Computed values

r2SCAN+rVV10 gives the band of the bend of OH bonded to two Hf (the 2nd highest in wavenumber of 3 such; one mode per cell) at the reacting site before the step O-H* + O-HfCl3* → (O)2HfCl2* + HCl (earlier: HfCl4 binds at O-H and loses Cl as HCl; one surface proton had also moved) on hydroxylated monoclinic HfO2(001) slab carrying 7.6 bridging OH groups per square nanometer (cell area 1.1 nm²) (remark: such values missed their lab check in r2SCAN+rVV10) a harm. freq. of 1055 cm⁻¹ and a harmonic frequency ω of the deuterated analog (D for H) of 768 cm⁻¹.
rev-vdW-DF2 predicts that the band of the torsion of OH bonded to Hf (one mode per cell) at the reacting site before the step Hf-O-H* + Zr(NMe2)4 → Hf-O-Zr(NMe2)3* + HNMe2 (earlier: HfCl4 binds at O-H and loses Cl as HCl, then H2O replaces the grafted group's Cl with OH, releasing HCl (three times)) on α-cristobalite SiO2(101) surface with 4.9 single silanol groups per nm² (cell area 1.6 nm²) (remark: such values missed their lab check in r2SCAN+rVV10; less sure, as it couples to atoms that were held) has a harm. freq. of 419 cm⁻¹.
DFT-r2SCAN predicts that the vacancy-silicon pair (VGa–SiGa) in wurtzite GaN (#186) (charge 0, C1 symmetry, local vibrational mode: the 6th highest of 7, in a phonon gap) (remark: its lab check passed, but had no case like this; the ground state's spin is unsure) has a harm. freq. of 412 cm⁻¹ and a harmonic LVM frequency ω with ³⁰Si instead of ²⁸Si as the defect Si atom of 406 cm⁻¹.
DFT-r2SCAN gives the vacancy-boron pair (VGa–BGa) in zinc-blende AsGa (charge -1, Cs symmetry, local vibrational mode: the 2nd highest of 3) a harm. freq. of 474 cm⁻¹, a harmonic mode frequency ω (64-site supercell, Brillouin zone sampled at one point) of 483 cm⁻¹ and a harmonic wavenumber ν̃ after ¹¹B → ¹⁰B isotope substitution of the defect boron atom of 496 cm⁻¹.
RPBE at r2SCAN's lattice gives a vacancy of Zr next to interstitial H in ZrSiO4 (I41/amd) (charge -3, C1 symmetry, local vibrational mode: the only one, mainly a stretch of O-H) a harm. freq. of 3472 cm⁻¹.
DFT-PBEsol gives the band of the antisymmetric C-H stretch of CH3 bonded to Si (2 modes per cell) at the reacting site after the step SiH3CH3(g) → SiH3* + CH3* (at two bonded surface atoms (bare Si and bare Si)) on H-terminated Si(110) (apart from the reaction site) (cell area 1.3 nm²) (remark: the product may have lower forms) a mean harmonic wavenumber weighted by IR intensity of 3035 cm⁻¹.
r2SCAN+rVV10 gives the band of the antisymmetric W-F stretch of F bonded to W (one mode per cell) at the reacting site before the step O-H* + O-WF5* → (O)2WF4* + HF (earlier: WF6 binds at O-H and loses F as HF) on amorphous InGaZnO4 with 6.9 OH per nm² (1.2 nm² cell) (remark: such values missed their lab check in r2SCAN+rVV10; one small patch, and a learned potential made the glass) a harm. freq. of 596 cm⁻¹ and a harmonic frequency ω of the deuterated analog (D for H) of 589 cm⁻¹.
DFT-PBEsol predicts that the band of the rock of CH3 bonded to O (2 modes per cell) at the reacting site before the step OMe* → O* + CH3* (earlier: OMe is adsorbed alone) on clean (110) surface of molybdenum (cell area 1.1 nm²) (remark: such values missed their lab check in r2SCAN+rVV10) has a mean harmonic wavenumber weighted by IR intensity of 1113 cm⁻¹.
DFT-PBEsol gives the band of the antisymmetric La-F stretch of F bonded to three La (mixed with the antisymmetric La-F stretch of F bonded to four La; La-F stretch of F bonded to three La; 4 modes per cell) on fluorinated hexagonal La2O3(0001), with 15.0 F per nm² (cell area 1.2 nm²) (remark: such values missed their lab check in r2SCAN+rVV10; one of several forms of this termination; less sure, as it couples to atoms that were held) a mean harmonic wavenumber weighted by IR intensity of 311 cm⁻¹.
DFT-r2SCAN gives the fluorine-boron pair (F_{i}–B_{Ge}) in diamond-cubic Ge (#227) (at the measured lattice, charge 0, Cs symmetry, local vibrational mode: the 4th highest of 4) a harm. freq. of 416 cm⁻¹ and a harmonic wavenumber ν̃ after ¹¹B → ¹⁰B isotope substitution of the defect boron atom of 421 cm⁻¹.
r2SCAN+rVV10 predicts that the band of the symmetric Si-Cl stretch of Cl bonded to Si (mixed with the motion of the slab's own bonds; one mode per cell) at the reacting site after the step O-H* + SiCl4 → O-SiCl3* + HCl on hydroxylated α-Al2O3(0001), with 15.3 bridging OH per nm² (1.4 nm² cell) (remark: such values missed their lab check in r2SCAN+rVV10; the product may have lower forms; less sure, as it couples to atoms that were held) has a harm. freq. of 440 cm⁻¹ and a harmonic frequency ω of the deuterated analog (D for H) of 445 cm⁻¹.
rev-vdW-DF2 predicts that the band of the bend of NH bonded to three Al (the highest in wavenumber of 4 such; one mode per cell) at the reacting site before the step N-H* + N-Hf(NH2)3* → (N)2Hf(NH2)2* + NH3 (earlier: HfCl4 binds at N-H and loses Cl as HCl, then NH3 replaces the grafted group's Cl with NH2, releasing HCl (three times)) on saturated AlN(10-10) with one Al–NH2 bond per topmost Al and one N–H bond per topmost N (cell area 0.9 nm²) has a harm. freq. of 1050 cm⁻¹.
DFT-PBEsol predicts that the band of the torsion of CH3 bonded to three Ru (2 modes per cell) at the reacting site before the step AlMe2* → AlMe* + Me* (earlier: AlMe3 monomer dissociates at its bond to Me) on clean (0001) surface of ruthenium (cell area 1.0 nm²) (remark: such values missed their lab check in r2SCAN+rVV10; one Me had left the Al atom beforehand, which the equation doesn't show; other bonds also changed, which the equation doesn't show) has a mean harmonic wavenumber weighted by IR intensity of 495 cm⁻¹.
rev-vdW-DF2 gives the band of the antisymmetric Mo-C stretch of C bonded to Mo and O (3 modes per cell) at the reacting site after the step Mo(CO)6 → Mo(CO)5* + CO* on clean (111) surface of aluminum (cell area 1.1 nm²) (remark: such values missed their lab check in r2SCAN+rVV10; the product may have lower forms) a mean harmonic wavenumber weighted by IR intensity of 391 cm⁻¹.